DFT results

With HSE06 hybrid DFT, we obtain for Be on C's site in 4H-SiC (P63mc) (4H polytype, charge -1, spin 1/2, on the quasi-cubic site of C, about Cs symmetry, nucleus: C with 4 Si at 1.86 to 1.90 Å, 3.19 Å from the atom with the most spin, mean of 2 alike) an isotropic ¹³C hyperfine coupling constant of 3.20 MHz, a dipolar ¹³C hyperfine coupling constant T (A∥ = a_iso + 2T) of 1.80 MHz, a site spin magnetisation (Voronoi-cell integration) of 0.013 electrons, a s-projected spin magnetization within the atom's PAW sphere of 0.001 electrons and a net p-electron spin within the atom's projector augmented-wave sphere of 0.007 electrons.